Simulation summary

PBEsol gives TiTaWMo in Pm an incompressibility of 224 GPa.

SOGGA11 gives Mo2Sn3Sb in Fmm2 a theoretical band-gap energy of 0.0 eV.

PBEsol predicts that CaMgZn2Al2 in P-3m1 has an intrinsic resistivity at 300 K of 18 μΩ·cm.

PBEsol predicts that K2NaBi in P6_3/mmc (-3% biaxial strain in the (0001) plane, other dimensions held) has an elastic strain energy of 8.826 meV/atom and a mean biaxial stress (tension positive) of -1.311 GPa.